First-principles data

PBEsol+D3(BJ) predicts that AuCu in P-6m2 has a density of states within about 0.2 eV of the Fermi level of 0.266 states/eV per atom and a mean Fermi velocity of 12.97 10⁵ m/s.
DFT-r2SCAN gives Si2CGe in Pmn21 a density of states within about 0.2 eV of the Fermi level of 0.164 states/eV per atom.
DFT-PBE gives the (001) B1 SnC surface (9.5 Å thick) (remark: doubtful) a density of states within about 0.2 eV of the Fermi level of 0.466 states/eV per atom.
DFT (LDA) gives the (010) TiNiS2 surface in Imm2 (11.2 Å thick) a density of states within about 0.2 eV of the Fermi level of 0.560 states/eV per atom.
DFT-PBE predicts that the (10-10) TiMoN2 surface in P-3m1 (9.8 Å thick) has a density of states within about 0.2 eV of the Fermi level of 0.446 states/eV per atom.
DFT-PBEsol predicts that the (100) SrCuNiAs2 surface in I-4m2 (8.3 Å thick) has a density of states within about 0.2 eV of the Fermi level of 0.439 states/eV per atom.
DFT-PBEsol predicts that the (100) ordered Hf0.5Ti0.5Ge0.5Si1.5 surface in C2 (8.6 Å thick) has a density of states within about 0.2 eV of the Fermi level of 0.463 states/eV per atom.
DFT-PBE predicts that W2CO in P3m1 has a density of states within about 0.2 eV of the Fermi level of 0.356 states/eV per atom and a mean Fermi velocity of 2.930 10⁵ m/s.